We ran HISS+SOC on Sc₄As₃Se (space group #65) and found that its calculated E_gap is 0.00 eV.
We ran optB88-vdW on Pd₄Cu₂InSn (space group #65) and found that its density of states within about 0.4 eV of the Fermi energy is 0.328 states/eV per atom and its energy of mixing ΔE_mix (reference states: Pd₂CuIn and Pd₂CuSn, both in space group I4/mmm) is -4.632 meV atom⁻¹.
When ordered GaTe₀.₅S₀.₅ (space group #12) is calculated with rVV10, the calculated E_gap is 0.22 eV.
We ran MACE-MPA-0 (machine-learned potential) on ZrCo4Sn (space group F-43m) and found that its lowest optical phonon frequency at Γ (imaginary shown as negative) is 94.71 cm⁻¹.
We ran PET-MAD-S 1.6 (machine-learned potential) on C3Ge2Si (space group Imm2) and found that its isotropic shear modulus μ (Hill approximation) is 138.6 GPa, its Hill Young's modulus EH is 327.5 GPa, its ν_VRH is 0.182, its speed of sound (longitudinal, polycrystalline) is 8.476 km/s, its speed of sound (shear waves, polycrystal) is 5.286 km/s and its ΘD (elastic) is 764.2 K.
When Be₂Si₂N₃Sb (space group #5) is calculated with optPBE-vdW, the harmonic average of the effective mass of holes over crystal directions is 0.697 mₑ.
When TiRhAg₂Al₈ (space group #89) is calculated with DFT (r2SCAN), the density of states within about 0.4 eV of the Fermi energy is 0.423 states/eV per atom.
We ran MS0 on NiPdSi₄ (space group #123) (remark: doubtful: the cell and its end members may not have kept one structure) and found that its energy of mixing ΔE_mix (reference states: NiSi₂ and PdSi₂, both in space group Fm-3m) is 17.36 meV atom⁻¹.